Computed values

Q: What does DFT-r2SCAN give for orthorhombic GaZn2La2 [Cmmm, No. 65]?
A: The unscreened plasma energy of free electrons is 3.97 eV, the least unscreened plasma energy over polarisations is 3.44 eV, the lowest plasmon is 12.41 eV, the plasmonic quality −ε1/ε2 at 633 nm is 0.15, the sunlight absorbed by an opaque piece is 39 % and the daylight through a 10 nm film is 23 %.

Q: What does DFT-r2SCAN give for monoclinic Cu3SiSe2S2 [C2, No. 5]?
A: The unscreened plasma energy of free electrons is 2.62 eV, the least unscreened plasma energy over polarisations is 2.52 eV, the lowest plasmon is 1.32 eV, the width of clear window above plasmon is 0.00 eV, the sunlight absorbed by an opaque piece is 71 % and the daylight through a 10 nm film is 87 %.

Q: What does DFT-r2SCAN give for tetragonal Zn5Cu4Zr [P4/mmm, No. 123]?
A: The unscreened plasma energy of free electrons is 6.88 eV, the least unscreened plasma energy over polarisations is 5.98 eV, the lowest plasmon is 14.02 eV, the plasmonic quality −ε1/ε2 at 633 nm is 1.7, the sunlight absorbed by an opaque piece is 26 % and the daylight through a 10 nm film is 46 %.

Q: What does DFT-r2SCAN give for hexagonal Mg6Sc2Y [P6/mmm, No. 191]?
A: The unscreened plasma energy of free electrons is 4.28 eV, the least unscreened plasma energy over polarisations is 3.72 eV, the lowest plasmon is 11.83 eV, the plasmonic quality −ε1/ε2 at 633 nm is 0.79, the sunlight absorbed by an opaque piece is 34 % and the daylight through a 10 nm film is 37 %.

Q: What does DFT-r2SCAN give for orthorhombic InCdZr2 [Cmmm, No. 65]?
A: The unscreened plasma energy of free electrons is 4.27 eV, the least unscreened plasma energy over polarisations is 3.24 eV, the lowest plasmon is 13.63 eV, the sunlight absorbed by an opaque piece is 46 %, the daylight through a 10 nm film is 31 % and the width of hyperbolic range is 0.00 eV.

Task: estimate the DFT-r2SCAN result for orthorhombic Cu2Pt2La3Ge4 [Immm, No. 71].
Answer: unscreened plasma energy of free electrons 3.17 eV, least unscreened plasma energy over polarisations 2.80 eV, lowest plasmon 14.02 eV, sunlight absorbed by an opaque piece 49 %, daylight through a 10 nm film 35 % and width of hyperbolic range 0.00 eV

Q: What does DFT-r2SCAN give for tetragonal Ni2Nb3 [I4/mmm, No. 139]?
A: The unscreened plasma energy of free electrons is 4.93 eV, the least unscreened plasma energy over polarisations is 3.55 eV, the lowest plasmon is 11.28 eV, the sunlight absorbed by an opaque piece is 37 %, the daylight through a 10 nm film is 14 % and the width of hyperbolic range is 0.00 eV.

Q: What does DFT-r2SCAN give for tetragonal Pt4Ni4Mn [I4/mmm, No. 139]?
A: The unscreened plasma energy of free electrons is 5.49 eV, the least unscreened plasma energy over polarisations is 5.43 eV, the plasmonic quality −ε1/ε2 at 633 nm is 0.44, the sunlight absorbed by an opaque piece is 32 %, the daylight through a 10 nm film is 20 % and the width of hyperbolic range is 0.00 eV.

Task: estimate the DFT-r2SCAN result for YCrAl5 [P4/mmm].
Answer: unscreened plasma energy of free electrons 5.03 eV, least unscreened plasma energy over polarisations 4.69 eV, lowest plasmon 15.49 eV, sunlight absorbed by an opaque piece 44 %, daylight through a 10 nm film 24 % and width of hyperbolic range 0.00 eV

Q: What does DFT-r2SCAN give for ZrAl3-type TlPd3 [I4/mmm, No. 139]?
A: The unscreened plasma energy of free electrons is 2.65 eV, the least unscreened plasma energy over polarisations is 2.57 eV, the plasmonic quality −ε1/ε2 at 633 nm is 0.56, the sunlight absorbed by an opaque piece is 34 %, the daylight through a 10 nm film is 24 % and the width of hyperbolic range is 0.00 eV.

Task: estimate the DFT-r2SCAN result for Yb5Au3 [I4/mcm].
Answer: unscreened plasma energy of free electrons 2.29 eV, least unscreened plasma energy over polarisations 2.08 eV, lowest plasmon 9.26 eV, plasmonic quality −ε1/ε2 at 633 nm 0.50, sunlight absorbed by an opaque piece 35 % and daylight through a 10 nm film 29 %

Task: estimate the DFT-r2SCAN result for TiTa2W8 [C2/m].
Answer: unscreened plasma energy of free electrons 5.95 eV, least unscreened plasma energy over polarisations 5.39 eV, lowest plasmon 15.45 eV, plasmonic quality −ε1/ε2 at 633 nm 0.06, sunlight absorbed by an opaque piece 37 % and daylight through a 10 nm film 20 %

Q: What does DFT-r2SCAN give for HfTi3As2 [I4mm]?
A: The unscreened plasma energy of free electrons is 3.62 eV, the least unscreened plasma energy over polarisations is 2.15 eV, the lowest plasmon is 19.34 eV, the plasmonic quality −ε1/ε2 at 633 nm is 0.10, the sunlight absorbed by an opaque piece is 44 % and the daylight through a 10 nm film is 28 %.

Q: What does DFT-r2SCAN give for HfPd7As2 [I4/mmm]?
A: The unscreened plasma energy of free electrons is 3.83 eV, the least unscreened plasma energy over polarisations is 3.20 eV, the sunlight absorbed by an opaque piece is 45 %, the daylight through a 10 nm film is 19 %, the width of hyperbolic range is 0.00 eV and the mean interband ε2 from 800 to 2500 nm is 20.

Task: estimate the DFT-r2SCAN result for monoclinic Pd3RhSi4 [Pm, No. 6].
Answer: unscreened plasma energy of free electrons 4.63 eV, least unscreened plasma energy over polarisations 3.38 eV, lowest plasmon 20.16 eV, sunlight absorbed by an opaque piece 50 %, daylight through a 10 nm film 27 % and width of hyperbolic range 0.00 eV

Task: estimate the DFT-r2SCAN result for tetragonal Rh4Mn3Nb [P4/mmm, No. 123].
Answer: unscreened plasma energy of free electrons 2.91 eV, least unscreened plasma energy over polarisations 2.19 eV, lowest plasmon 9.54 eV, sunlight absorbed by an opaque piece 41 %, daylight through a 10 nm film 17 % and width of hyperbolic range 0.00 eV

Q: What does DFT-r2SCAN give for tetragonal Fe2VSc [P4/mmm, No. 123]?
A: The unscreened plasma energy of free electrons is 4.73 eV, the least unscreened plasma energy over polarisations is 4.28 eV, the lowest plasmon is 14.89 eV, the plasmonic quality −ε1/ε2 at 633 nm is 0.05, the sunlight absorbed by an opaque piece is 41 % and the daylight through a 10 nm film is 23 %.

Q: What does r2SCAN+rVV10 give for tetragonal BiInZr [I4/mmm, No. 139]?
A: The unscreened plasma energy of free electrons is 3.42 eV, the least unscreened plasma energy over polarisations is 2.33 eV, the lowest plasmon is 14.74 eV, the sunlight absorbed by an opaque piece is 43 %, the daylight through a 10 nm film is 20 % and the width of hyperbolic range is 0.00 eV.

Q: What does DFT-r2SCAN give for CaLaPt2 [Fm-3m]?
A: The unscreened plasma energy of free electrons is 5.55 eV, the lowest plasmon is 10.68 eV, the plasmonic quality −ε1/ε2 at 633 nm is 0.03, the sunlight absorbed by an opaque piece is 45 %, the daylight through a 10 nm film is 28 % and the mean interband ε2 from 800 to 2500 nm is 7.2.

Q: What does DFT-r2SCAN give for Mg4IrPtGe2 [P-6m2]?
A: The unscreened plasma energy of free electrons is 4.42 eV, the least unscreened plasma energy over polarisations is 0.65 eV, the lowest plasmon is 16.80 eV, the sunlight absorbed by an opaque piece is 49 %, the daylight through a 10 nm film is 30 % and the width of hyperbolic range is 0.30 eV.

Task: estimate the DFT-r2SCAN result for rhombohedral Mo2V2Nb [R-3m, No. 166].
Answer: unscreened plasma energy of free electrons 5.28 eV, least unscreened plasma energy over polarisations 5.22 eV, lowest plasmon 11.08 eV, plasmonic quality −ε1/ε2 at 633 nm 0.11, sunlight absorbed by an opaque piece 33 % and daylight through a 10 nm film 15 %

Q: What does DFT-r2SCAN give for cubic Ga12CrDy4 [Im-3m, No. 229]?
A: The unscreened plasma energy of free electrons is 4.05 eV, the lowest plasmon is 14.38 eV, the plasmonic quality −ε1/ε2 at 633 nm is 0.24, the sunlight absorbed by an opaque piece is 34 %, the daylight through a 10 nm film is 18 % and the mean interband ε2 from 800 to 2500 nm is 56.

Task: estimate the DFT-r2SCAN result for TiIr6Zn5 [Immm].
Answer: unscreened plasma energy of free electrons 5.06 eV, least unscreened plasma energy over polarisations 4.26 eV, lowest plasmon 19.97 eV, sunlight absorbed by an opaque piece 41 %, daylight through a 10 nm film 24 % and width of hyperbolic range 0.00 eV

Task: estimate the DFT-r2SCAN result for orthorhombic SnGa3Sc4 [Imm2, No. 44].
Answer: unscreened plasma energy of free electrons 2.74 eV, least unscreened plasma energy over polarisations 2.31 eV, lowest plasmon 14.16 eV, plasmonic quality −ε1/ε2 at 633 nm 0.04, sunlight absorbed by an opaque piece 49 % and daylight through a 10 nm film 34 %